SnZn$_{3}$S$_{4}$ [No. 215] was studied in r2SCAN+rVV10, where its electron effective mass equals 0.39 m_e.
A (110) slab of Ir$_{4}$Al [No. 87] (8.5 Å film) was studied in PBEsol, where its density of states within about 0.2 eV of the Fermi level equals 0.767 states/eV per atom.